Simulation summary

At the r2SCAN + spin-orbit coupling level, Sr2ZnHfS5 (Cmc2_1, no. 36) shows a undoped Seebeck coefficient (900 K) of -435 μV/K.
According to r2SCAN+U, beta′-lithium nickel phosphate (T = 300 K) has a frequency below which heat is carried in 100 nm grains (50%) of 117 cm-1 and a frequency below which heat is carried in 100 nm grains (90%) of 245 cm-1.
At the DFT-r2SCAN level, PtCu3 (Pm-3m, no. 221) shows a resistivity at 300 K of 3.2 μΩ cm. Experiment gives it a resistivity of 2.7 μΩ cm (298 K, ordered, phonon part only).
According to r2SCAN+U and HSE06, Zn2Mn3O8 (C2/m) has a static dielectric constant of 14.0.
According to PBEsol + spin-orbit coupling, TaPt3 (Pmmn, no. 59) has a superconducting gap of 0.021 meV, a London penetration depth of 73 nm, a coherence length of 2400 nm, a Sommerfeld coefficient with phonon enhancement of 6.8 mJ/(K² mol of formula units), a states of both spins at Fermi level of 0.52 per eV per atom and a plasma energy of 3.1 eV.
At the DFT-r2SCAN level, In7AlSb8 (F-43m) shows a Frohlich mass (hole) of 0.34 m_e and a Frohlich mass (electron) of 0.024 m_e.
At the r2SCAN+U level, cubic SrVO3 (Pm-3m) shows a highest mode slope of 5.5 cm-1/GPa, a highest mode Gruneisen parameter of 1.95, a least Gruneisen parameter of modes from 50 cm-1 of 0.75 and a bulk modulus of 196 GPa.
According to r2SCAN+rVV10, AgCuGa2Te2Se2 (C2, no. 5) (T = 300 K) has a lattice thermal conductivity of 2.2 W/(m K), an isotopically pure lattice thermal conductivity of 2.2 W/(m K), a lattice thermal conductivity in 100 nm grains of 1.3 W/(m K), a lattice thermal diffusivity of 1.4 mm²/s, an isochoric heat capacity of 1.55 MJ/(m³ K) and a heat capacity weighted anharmonic linewidth percent of frequency of 2.9.